When Pa-3 PdAs2(110) on Fm-3m HfO2(110) is calculated with r2SCAN+rVV10 with HSE06 band edges (remark: this method failed a lab check: a barrier's change between two metals on one substrate), the electron barrier is 1.54 eV and the hole barrier is 3.89 eV. When ScCu₂Ga/Ga₂AsSb (001) is calculated with r2SCAN with HSE06 band edges (remark: this method failed its lab check), the electron barrier is -0.07 eV and the hole barrier is 0.49 eV. When LaGa₂/3C-SiC (100) is calculated with r2SCAN with HSE06 band edges (remark: this method failed its lab check), the electron barrier is 0.52 eV and the hole barrier is 1.70 eV. When Ca (111) deposited on CaAgP (0001) is calculated with r2SCAN+rVV10 with HSE06 band edges (remark: this method failed a lab check: a barrier's change between two metals on one substrate), the electron barrier is -0.20 eV and the hole barrier is 0.34 eV. When CuAl₂ (110) deposited on ilmenite-type CaSnO₃ (0001) is calculated with r2SCAN+rVV10 with HSE06 band edges (remark: this method failed a lab check: a barrier's change between two metals on one substrate), the electron barrier is 0.19 eV and the hole barrier is 4.62 eV. When Ca(111) on LaScO3(100) (orthorhombic perovskite structure) is calculated with r2SCAN+rVV10 with HSE06 band edges, the electron barrier is 1.25 eV. When Nb₅Ge₃ (110) deposited on MgTe (11-20) is calculated with r2SCAN+rVV10 with HSE06 band edges (remark: this method failed a lab check: a barrier's change between two metals on one substrate), the electron barrier is 0.96 eV and the hole barrier is 2.15 eV. We ran r2SCAN with HSE06 band edges on Cr/ZnS (110) (remark: this method failed a lab check: a barrier's change between two contacts on one III–V crystal; this method failed a lab check: a barrier's change between two nitrides or other such compounds on Si or Ge) and found that its electron barrier is 1.30 eV and its hole barrier is 2.05 eV. We ran r2SCAN+rVV10 with HSE06 band edges on TaN (10-11) (P-6m2) deposited on Bi₂Al₄O₉ (010) (remark: this method failed a lab check: a barrier's change between two metals on one substrate) and found that its electron barrier is 1.11 eV and its hole barrier is 2.75 eV. When Nb₃Pt/BP (001) is calculated with r2SCAN with HSE06 band edges (remark: this method failed its lab check), the electron barrier is 0.87 eV and the hole barrier is 1.08 eV. We ran r2SCAN+rVV10 with HSE06 band edges on ErMg (110) deposited on KCl (100) (remark: this method failed a lab check: a barrier's change between two metals on one substrate; 4f levels left out) and found that its electron barrier is 1.07 eV and its hole barrier is 5.53 eV. When Os/ZnO (0001) is calculated with r2SCAN with HSE06 band edges (remark: this method failed its lab check), the electron barrier is 0.91 eV and the hole barrier is 1.59 eV. When Pnma Nb2C(011) on I-4 Hg2GeSe4(001) is calculated with r2SCAN+rVV10 with HSE06 band edges (remark: this method failed a lab check: a barrier's change between two metals on one substrate), the electron barrier is 0.11 eV and the hole barrier is 1.01 eV. When Pnma NiGe(011) on P21/c HfO2(10-1) is calculated with r2SCAN+rVV10 with HSE06 band edges (remark: this method failed a lab check: a barrier's change between two metals on one substrate), the electron barrier is 2.00 eV and the hole barrier is 3.66 eV. When Fm-3m TiC(100) on Fm-3m Ar(111) is calculated with r2SCAN+rVV10 with HSE06 band edges (remark: this method failed a lab check: a barrier's change between two metals on one substrate), the electron barrier is 3.68 eV and the hole barrier is 6.73 eV. We ran r2SCAN with HSE06 band edges on TiB/Si (100) (remark: this method failed its lab check) and found that its electron barrier is 0.34 eV and its hole barrier is 0.77 eV. When TiZn₃/SiGe (100) is calculated with r2SCAN with HSE06 band edges (remark: this method failed its lab check), the electron barrier is 0.44 eV and the hole barrier is 0.60 eV. We ran r2SCAN with HSE06 band edges on Pd₃Sn/AlGaSb₂ (001) (remark: this method failed its lab check) and found that its electron barrier is 0.57 eV and its hole barrier is 0.28 eV. We ran r2SCAN with HSE06 band edges on Re₃B/6H-SiC (000-1) (remark: this method failed its lab check) and found that its electron barrier is 1.18 eV and its hole barrier is 1.73 eV. We ran r2SCAN+rVV10 with HSE06 band edges on Pm-3m FeRh(110) on Im-3 IrP3(110) (remark: this method failed a lab check: a barrier's change between two metals on one substrate) and found that its electron barrier is 1.06 eV and its hole barrier is -0.36 eV. When NbPd₃ (112) deposited on HfS₃ (001) is calculated with r2SCAN+rVV10 with HSE06 band edges (remark: this method failed a lab check: a barrier's change between two metals on one substrate), the electron barrier is 0.31 eV and the hole barrier is 1.62 eV. When Pm-3m ScPt3(111) on P63/mmc LiO(0001) is calculated with r2SCAN+rVV10 with HSE06 band edges (remark: this method failed a lab check: a barrier's change between two metals on one substrate), the electron barrier is 3.23 eV and the hole barrier is 1.13 eV. When Ti₅Si₃/Si (111), with Ba segregated at the interface is calculated with r2SCAN with HSE06 band edges (remark: this method failed its lab check), the electron barrier is 0.13 eV and the hole barrier is 0.99 eV. We ran r2SCAN+rVV10 with HSE06 band edges on Ta₃B₂ (100) deposited on CdTe (110) (remark: this method failed a lab check: a barrier's change between two metals on one substrate) and found that its electron barrier is 0.34 eV and its hole barrier is 0.95 eV. When Ti on ZnO(000-1) is calculated with r2SCAN with HSE06 band edges (remark: this method failed its lab check), the electron barrier is -0.80 eV and the hole barrier is 3.30 eV. We ran r2SCAN+rVV10 with HSE06 band edges on P63/mmc V2AlC(0001) on C2221 Y3TaO7(110) (remark: this method failed a lab check: a barrier's change between two metals on one substrate) and found that its electron barrier is 0.61 eV and its hole barrier is 4.46 eV. When VTc (110) deposited on Ca₂SnO₄ (010) is calculated with r2SCAN+rVV10 with HSE06 band edges (remark: this method failed a lab check: a barrier's change between two metals on one substrate), the electron barrier is 0.48 eV and the hole barrier is 4.00 eV. We ran r2SCAN with HSE06 band edges on Hf₂Ga₃/3C-SiC (100) (remark: this method failed its lab check) and found that its electron barrier is 0.42 eV and its hole barrier is 1.80 eV. When Ir/3C-SiC (100) is calculated with r2SCAN with HSE06 band edges (remark: this method failed its lab check), the electron barrier is 0.89 eV and the hole barrier is 1.33 eV. When Ir on SiC (4H) is measured, the Schottky barrier for electrons is 1.35 eV (film, n-type epilayer, C-V). We ran r2SCAN with HSE06 band edges on Pd on In2AsP(001) (remark: this method failed a lab check: a barrier's change between two contacts on one III–V crystal; this method failed a lab check: a barrier's change between two nitrides or other such compounds on Si or Ge) and found that its electron barrier is -0.11 eV and its hole barrier is 0.86 eV. When CaAg on AlGaN2(0001) is calculated with r2SCAN with HSE06 band edges (remark: this method failed its lab check), the electron barrier is 1.74 eV and the hole barrier is 2.44 eV. When MoIr₃/β-Ga₂O₃ (100) is calculated with r2SCAN with HSE06 band edges (remark: this method failed its lab check), the electron barrier is 1.04 eV and the hole barrier is 3.15 eV.